Computed values

| crystal | space group | method | bulk modulus [GPa] |
|---|---|---|---|
| Ga3Cu12Rh | No. 123 | DFT-r2SCAN | 160 |
| Ni2Se3 | No. 60 | r2SCAN+rVV10 | 102 |